Computed values

DFT-PBEsol gives the band of the Si-O stretch of OH bonded to Si (mixed with the bend of OH bonded to Si; motion of the slab's own bonds; the higher in wavenumber of 2 such; 2 modes per cell) at the reacting site before the step O-H* + SiMe3(NMe2) → O-SiMe3* + HNMe2 on Si0.5Ge0.5(100), with OH on each dimer's Si and H on its Ge, on alternate sides of the row (1.2 nm² cell) (remark: one random arrangement of the alloy) a mean bond length ⟨r⟩ of the stretching bonds of 1.670 Å.
DFT-HSE06 gives Cu in an interstitial position neighboring Ga at the Al position in α-aluminum oxide (charge +3, spin 1, about C1 symmetry, nucleus: O with 4 Al at 1.91 to 2.12 Å and 1 Cu at 1.92 Å, 1.92 Å from the atom with the most spin, the lower in isotropic coupling's size of 2 such) an integrated p spin density inside the atomic PAW sphere of 0.136 electrons.
HSE06 on r²SCAN geometries predicts that a Zn atom (bonded to 3 O and 1 H; to 4 O without the defect; 1.59 Å from the defect) at an O vacancy holding one H (charge -1; as H on metal; the missing O was bonded to 1 In, 1 Ga and 2 Zn; nearest metals Zn at 1.6 Å, Ga at 1.7 Å, Zn at 2.0 Å, In at 2.6 Å and Zn at 3.2 Å) in amorphous In-Ga-Zn oxide (In:Ga:Zn = 4:2:3) (remark: such values missed their lab check; a learned potential made the glass; it may ionize in a larger cell; metals trap two of the electrons, and in HSE06 such forms are almost never as stable as charge +1) has a ⁶⁷Zn quadrupolar coupling constant C_Q of 13.8 MHz.
r²SCAN+rVV10 predicts that an individual boron adatom on the surface of monolayer 1T-ZrS₂ (remark: not checked against measurements; may depend on the cell and k-mesh) has an energy of adsorption from the free atom (negative for stable adsorption) of -3.660 eV.
optB88-vdW//rev-vdW-DF2 predicts that the fragmentation of adsorbed Ni(CO)₃ into Ni(CO)₂ and CO adspecies on Al-terminated Ni₂Al₃(101̄1) (remark: the same calculation in rev-vdW-DF2 missed its lab check; a bond is so stretched that an adsorbate may be little more than its pieces) has a reaction barrier measured from the adsorbed reactant of 0.27 eV.
r²SCAN+rVV10//rev-vdW-DF2 predicts that formation of cyclo[CCH₂CH₂CHCHCHCH₂CH]* and H* from cyclo[CH₂CH₂CHCHCH₂CHCHCH]* on the Ir(100) facet (remark: the same calculation in rev-vdW-DF2 missed its lab check) has a reaction barrier measured from the adsorbed reactant of 0.53 eV.
r²SCAN on r²SCAN+rVV10 geometries gives an O atom (in O3; bonded to O, and to C of the surface) of reacted O3 (turned into CH3O3 (with CH3 from the slab, on Si)) on amorphous SiO₂ surface with OSiMe3 and OH densities of 2.1 and 2.1 nm⁻², respectively (coverage 0.69 per nm²) (remark: one small patch, and a learned potential made the glass; the surface is metastable, as it has a lower form; other products may be lower) a ground-state q_Bader(O) of -0.56 e, a final-state Bader charge of O, including the core-hole charge of -0.30 e and a core-hole-induced increase in the adsorbate's Bader electron count (overestimates CT) of 0.35.
LC-ωPBE-D3(BJ)/SMD//B3LYP-D4 predicts that the aqueous cleavage of the Si-C bond of SiF3-C≡CH (a cluster model of a low-k film, as made or after a plasma) by OH⁻ (3 further explicit waters, etchant at 1 mol/L, associative path) (remark: this method missed its lab check) has a Gibbs free energy of the reactant complex relative to the separated reactants at 25 °C of 29.6 kJ mol⁻¹, a relative Gibbs energy of intermediate 1 (adduct, 25 °C, separated reactants = 0) of -87.0 kJ mol⁻¹, a Gibbs energy of the second transition state relative to the separated reactants (Si-C breaks, 25 °C) of 9.4 kJ/mol, a Gibbs free energy change at 25 °C from the separated reactants to the second intermediate, with the bond broken and a new group bonded to the central atom of -5.9 kJ mol⁻¹ and a free energy of the product complex with respect to the isolated reactants at 25 °C of -141.7 kJ mol⁻¹.
PBEsol on r²SCAN geometries predicts that interstitial Ru in amorphous SrTiO₃ (charge +2, Fermi level at mid-gap, mean over cells' lowest sites) (remark: not checked against measurements; a learned potential made the glass; this method may prefer other sites) has a dissolution energy relative to bulk Ru of 2.19 eV and an insertion energy relative to an isolated Ru atom of -5.58 eV.
LAK with a full core hole on r²SCAN geometries predicts that an O atom (neighbours Ga at 1.88 Å (which has 5 O), Ga at 1.91 Å (5 O), Ga at 1.95 Å (5 O)) in amorphous In-Ga-O with In:Ga = 1:5 (defect-free, quenched sample 8, 1 eV broadening, energy scale calibrated to ZnO's measured peak) (remark: not checked against measurements; a learned potential made the glass) has an oxygen K-edge photoabsorption cross section at peak 1 of 3 of 0.92 Mb, an O K-edge XANES peak height (absolute cross section, 2nd of 3 peaks) of 0.82 Mb and an O K-edge absorption cross section at the 3rd of 3 peaks of 0.81 Mb.
RPBE ΔSCF on r²SCAN+rVV10 geometries predicts that an O atom (bonded to C and Si; one of 3 alike) of intact adsorbed (3-aminopropyl)triethoxysilane on Ru(0001) with one fcc-bound H atom per top-layer Ru atom (coverage 0.63 per nm²) (remark: its lab check passed, but had no case like this; at best metastable, as a reacted form is lower; the hole is probably overscreened in this small cell) has a BE(O 1s) relative to the Fermi edge with single-line experimental calibration of 532.74 eV.
r²SCAN + transition-state theory with a kT/h prefactor gives an O vacancy near the interface of SiO2 on Si(001) (model 3) (2.0 Å into the amorphous SiO2 from interface 1, total charge +1, reaction: among the atoms of Si-H-Si, a step that breaks Si-H and forms Si-Si and O-H) (remark: one path at one site in one model; a more direct path may be much lower; not checked against measurements) a log10 of the ZPE-corrected forward rate constant in s⁻¹ at 125 °C of -20.5 and a log10 of the ZPE-corrected forward rate constant in s⁻¹ at 400 °C of -6.6.
r²SCAN+rVV10 gives a gain peak (mostly the As-H stretch of AsH2 bonded to Si) in the infrared difference spectrum (after less before, reacting groups only, field normal to the surface, 20 cm-1 line width) of the step AsH3(g) → AsH2* + H* (at the two atoms of one dimer (bare Si and bare C)) on (2×1) reconstruction of clean Si(001) (2.4 nm² cell) (remark: the product may have lower forms) a harmonic normal-mode frequency of 2132 cm-1.
DFT-r2SCAN gives Sb at the Nb position in NbB₂ (niobium diboride) in P6/mmm (remark: not checked against measurements; the ideal crystal is unstable in this method) a Sb impurity formation energy, referenced to bulk Sb and bulk Nb of 7.86 eV.
rev-vdW-DF2//r²SCAN+rVV10 gives SiHMe3 adsorbed on hydroxylated monoclinic HfO2(001), with 7.6 bridging OH per nm² (coverage 0.95 per nm², intact) (remark: not checked against measurements) an adsorbate binding energy E_b (more negative = stronger binding) of -0.57 eV.
HSE06 on r²SCAN geometries gives GaAs (F-43m) with F on 6.25% of the As sites (1.4×10²¹ cm⁻³) (periodic array of neutral dopants, at the undoped r2SCAN lattice, site symmetry mm2, no spin-orbit coupling) (remark: not checked against measurements; the host is distorted throughout the cell) a doping-induced energy shift of the bottom level of the split CB edge manifold of 0.178 eV, a spectral weight of the lowest level formed by splitting of the conduction band edge E_c of 57 %, a ΔE_C on doping, 2nd-lowest sublevel of the split edge of 0.650 eV and a spectral weight (split conduction band edge, 2nd-lowest level) of 11 %.
DFT-r2SCAN predicts that an O atom (bonded to 3 Ga and 1 Zn; 3.63 Å from the defect) at an O vacancy (charge +2; the missing O was bonded to 1 In and 3 Ga; nearest metals Ga at 2.1 Å, Ga at 2.2 Å, Ga at 2.3 Å, In at 2.5 Å and Ga at 3.1 Å) in amorphous In-Ga-Zn oxide (In:Ga:Zn = 1:4:1) (remark: such values missed their lab check; a learned potential made the glass; includes a lasting rearrangement of the glass) has a ¹⁷O quadrupolar coupling constant C_Q of 3.67 MHz and an EFG asymmetry parameter η of 0.74.
PBEsol on r²SCAN geometries gives Fe migration by the vacancy mechanism in ZrC in Fm-3m (on C's site, paired with a vacancy of C) (remark: not checked against measurements; activation energies built on it missed their lab check) an activation energy for migration in three dimensions of 1.92 eV and a maximum saddle-point energy of the dopant-moving jumps, with the lowest dopant–vacancy pair as zero of 0.04 eV.
DFT-HSE06 predicts that Hg at the Al position in wurtzite aluminum nitride (charge 0, spin 1/2, about C3v symmetry, nucleus: N with 4 Al at 1.89 Å, 2.86 Å from the atom with the most spin, mean of 3 alike) has a smallest-magnitude principal value of the ¹⁴N hyperfine tensor of 0.80 MHz, a ¹⁴N principal hyperfine coupling constant (middle by magnitude) of 0.84 MHz, an A(¹⁴N) principal value (largest in magnitude) of 7.16 MHz and a core spin-polarisation contribution to the ¹⁴N Fermi contact term of -1.99 MHz.
ωB97M-V/SMD//B3LYP-D4 with 12 explicit outer waters predicts that [TiCl₃(H₂O)₃]⁰(aq) (octahedral, doublet) has a total charge on the outer waters from IAO population analysis of 0.27 e.
DFT-r2SCAN gives a Zn atom (neighbours O at 1.97, 2.00 and 2.00 Å; H at 1.57 Å; nearest metal Ga at 2.70 Å; 1.57 Å from the defect) at an O vacancy holding one H (charge -1; as H on metal; the missing O was bonded to 1 Ga and 3 Zn; nearest metals Zn at 1.7 Å, Ga at 1.7 Å, Zn at 1.8 Å, Zn at 2.1 Å and Zn at 3.7 Å) in amorphous Ga-Zn-O with Ga:Zn = 1:1 (remark: not checked against measurements; a learned potential made the glass; it may ionize in a larger cell; metals trap two of the electrons; without the cell's charged background, about 0.2 eV higher per unit of positive charge; with the core hole its sign may differ) a Zn 1s binding energy shift in the initial-state approximation, relative to the Zn mean in the pristine film of 0.44 eV and an initial-state ΔBE(Zn 1s) vs. the same atom without the defect of 0.14 eV.
RPBE on r²SCAN geometries predicts that Fe on N's site in V2N in P-31m (the lowest of the inequivalent sites, rich limits set by the pure elements or spontaneous vacancies, ignoring other compounds) (remark: not checked against measurements) has a heat of solution of bulk iron at the V-rich limit of 2.27 eV and a heat of solution of bulk iron at the N-rich limit of 4.81 eV.
PBEsol ΔSCF on r²SCAN+rVV10 geometries predicts that a Xe atom (bonded to Cu of the surface) of reacted XeF2 (split into Xe (on Cu) and 2 × F (on Cu)) on clean Cu(100) (coverage 0.99 per nm²) (remark: its lab check passed, but had no case like this; other products may be lower) has a BE(Xe 3d5/2) relative to the Fermi edge with single-line experimental calibration of 670.03 eV.
PBEsol on HSE06 geometries predicts that an O vacancy defect neighboring Si at the Y position in cubic yttria in Ia3̄ (charge 0, spin 1/2, on the Y site with 6 O at a mean 2.28 Å, about C1 symmetry) (remark: this charge is never the stable one) has a net unpaired spin on all oxygen atoms combined of 0.29 electrons, a net unpaired spin on all silicon atoms combined of 0.37 electrons and a net unpaired spin on all yttrium atoms combined of 0.34 electrons.
DFT-r2SCAN gives a P-on-In antisite neighboring a P-on-In antisite in ZB indium(III) phosphide (in its lowest form at each charge) a relaxation volume of the defect with charge 0 of -24.3 Å³, a biaxial strain coefficient of the defect formation energy ((001) plane, tensile positive), lowest value over all orientations, charge state 0 of 8 meV/%, a biaxial strain coefficient of the defect formation energy ((001) plane, tensile positive), highest value over all orientations, charge state 0 of 161 meV/%, a strain derivative of the defect formation energy for uniaxial stress along [110] (tensile strain positive), charge state 0, minimum over defect orientations of -48 meV/% and a strain sensitivity of the defect formation energy under [110] uniaxial tensile stress, signed maximum over orientations (q = 0) of 126 meV/%.
DFT-r2SCAN predicts that vacancy-mediated Rh diffusion in MoSi₂ (molybdenum disilicide) in I4/mmm (on Mo's site, paired with a vacancy of Mo, rich limits set by the pure elements or spontaneous vacancies, ignoring other compounds) (remark: this method missed its lab check; may not be converged with the cell's size; an upper bound; diffusion in real samples may be far faster) has a diffusion activation energy at the equilibrium vacancy concentration under Mo-rich conditions of 9.89 eV and a diffusion activation energy at the equilibrium vacancy concentration under Si-rich conditions of 8.47 eV.
ωB97M-V/C-PCM//B3LYP-D4 gives Si-Si oxidation in SiH(OH)₂-SiH₃ (Si cluster model) by aqueous H₂O₂ + NH₃ (3 further explicit waters, etchant at 1 mol/L, its parts already together, multistep oxidation) (remark: this method missed its lab check) an effective activation Gibbs energy at 25 °C (maximum rise above the lowest preceding minimum, reactants included) of 46.7 kJ mol⁻¹ and a log10(k_Eyring/s⁻¹) per bond at 25 °C with 1 mol/L pre-associated etchant of 4.6.
HISS predicts that interstitial H in amorphous In-Ga-Zn oxide (In:Ga:Zn = 4:1:1) (mean over samples, Fermi level at the conduction band minimum, against ½H2) (remark: a learned potential made the glass; the activation energy is too high, to judge by measurements) has a ΔE_f(min) + ΔE_m(long-range) for charge state +1 of 0.32 eV.
PBE0-D3(BJ)//ωB97X-D3(BJ) gives gaseous TaF4(NiPr2) (name: (diisopropylamido)tetrafluorotantalum) (remark: not checked against measurements) a vertical ionisation energy (VIE) of 9.33 eV, a vertical EA of 0.22 eV, an electron affinity (adiabatic) of 0.66 eV and a vertical photodetachment energy of the anion of 1.44 eV.
RPBE//rev-vdW-DF2 predicts that Al(CH3)3 adsorbed on Al-terminated θ-CuAl2(001) precovered with 6.8 I per nm² (1.46 nm² cell) (remark: the same calculation in rev-vdW-DF2 missed its lab check on clean surfaces; the surface itself rearranges; it binds differently on the clean surface) has a change in adsorption energy relative to the clean surface (positive = weaker binding) of 0.35 eV.
r²SCAN+rVV10//rev-vdW-DF2 predicts that the reaction Rh(CH2CHCHCH2)(Cp)* → Rh(CH2CHCHCH)(Cp)* + H* on Rh(100) (remark: the same calculation in rev-vdW-DF2 missed its lab check; it probably has a faster way to split) has a TS energy vs. gas-phase reactant of -3.93 eV.
LAK on r²SCAN geometries gives F-43m InAs containing 2.8×10²⁰ cm⁻³ of Sn_As defects (1.56% of As sites) (periodic array of neutral dopants, at the undoped r2SCAN+rVV10 lattice, no spin-orbit coupling) (remark: not checked against measurements; its carriers are neither clearly free nor bound; the valence band edge is ill-defined) a calculated minority-spin in-gap impurity band centroid above the valence band edge of 0.11 eV, a calculated E_min − E_V for the minority-spin impurity band in the band gap of 0.07 eV, a calculated energy from the top of the valence band to the top of the minority-spin impurity band within the bandgap of 0.19 eV, a filling fraction of the minority-spin dopant-induced band in the bandgap of 63 %, an in-gap IB weight on Sn (minority spin, ↓) of 18 % and a total projected weight on Sn's neighbors of the in-gap impurity states in the minority spin channel of 15 %.